DFT results

Crystal  Space group  System  Functional  Result
Co2Ir3(0001) slab  R-3m  slab: large  RPBE  adsorption energy of H by RPBE -0.202 eV
ordered Mg0.6Hg0.4Se  I-4m2  compare: mixture  PBEsol  volume in PBEsol 27.21 Å³ per atom; formation energy in PBEsol -0.802 eV per atom
manganese chromite (MnCr2O4)  Fd-3m  (100)-oriented surface  RPBE  adsorption energy of H by RPBE 0.42 eV
D019 Ti3In  P63/mmc  (10-10) surface  r2SCAN  work function 4.22 eV
ordered Sn0.125Ge0.875  P-43m  -  BEEF-vdW  density 5.01 g/cm³; energy above competing phases 30 meV/atom; states at Fermi level 0.05 per eV per atom
tantalum borate (TaBO4)  I4_1/amd  gap: G0W0, wavelength: 589, thickness: 500  r2SCAN with independent particles and G0W0's gap, at long wavelengths  long-wave refractive index by independent particles 2.06; long-wave birefringence by independent particles 0.064
MnFeGa(10-12) slab  P6_3/mmc  -  r2SCAN  surface energy 1.59 J/m²
ruarsite (RuAsS)  -  -  QSGW  least direct gap by QSGW 1.67 eV
La2Cu2Ge3(112) slab  Cmcm  -  r2SCAN  work function 3.46 eV
YIrZn2  Cmcm  (010) surface  r2SCAN  surface energy 1.03 J/m²
tetragonal dimanganese boride  I4/mcm  -  r2SCAN  energy of the cheapest swap of two unlike atoms 3.34 eV
Zr5Ti7O24  Pc  F atom occupying an O lattice site  the study of a defect (r2SCAN, against HSE06's band edges, with one trapped carrier's self-interaction removed)  defect's formation energy in mid-gap, under the growth that favours it -1.25 eV